Computed values

When LiMnN [Pmn2_1] is calculated with AM05+SOC, the density of states within about 0.2 eV of the Fermi level is 0.334 states/eV per atom, the largest spin moment on one atom is 0.925 μB and the largest orbital moment on one atom, in size is 0.009 μB.
When RuCu3Ga5 [I-4m2] is calculated with rMS-RPBEl, the density of states within about 0.2 eV of the Fermi level is 0.443 states/eV per atom.
When Sc3VRu4 [R-3m] ((0001)-plane biaxial strain: -1.5%) is calculated with OFR2, the density of states within about 0.2 eV of the Fermi level is 0.572 states/eV per atom.
When Nb5Ir [C2/m] is calculated with HISS, the density of states within about 0.2 eV of the Fermi level is 0.427 states/eV per atom.
When HfIrSi5 [P4/mmm] (on the lattice of HfIrGa5) is calculated with DFT (PBEsol), the density of states within about 0.2 eV of the Fermi level is 0.666 states/eV per atom.
We ran optB88-vdW+SOC on ZnNi3S4 [P-43m] and found that its density of states within about 0.2 eV of the Fermi level is 0.869 states/eV per atom.
We ran DFT (PBEsol) on Ca5Au4Pb [P4/mmm] (remark: doubtful) and found that its density of states within about 0.2 eV of the Fermi level is 0.542 states/eV per atom.
When Mn5Cr [Cmmm] is calculated with WC, the density of states within about 0.2 eV of the Fermi level is 1.490 states/eV per atom.
We ran DFT (PBEsol) on Sn2PbBi2 [I4/mmm] (on the lattice of Sn2HgBi2) (remark: doubtful) and found that its density of states within about 0.2 eV of the Fermi level is 0.612 states/eV per atom.
When Zr6NiGe2 [P-62m] is calculated with GAM, the density of states within about 0.2 eV of the Fermi level is 0.901 states/eV per atom.
When tetrataenite (FeNi) is calculated with PBEsol+SOC, the density of states within about 0.2 eV of the Fermi level is 0.638 states/eV per atom, the largest spin moment on one atom is 2.534 μB and the largest orbital moment on one atom, in size is 0.052 μB. When Fe0.5Ni0.5 (alloy, Fm-3m) is measured, the ordered moment is 2.54 μB (single crystal, for Fe, 300 K, disordered, neutron scattering).
We ran hybrid DFT (HSE06) on inverse perovskite Sc3InN and found that its density of states within about 0.2 eV of the Fermi level is 0.392 states/eV per atom.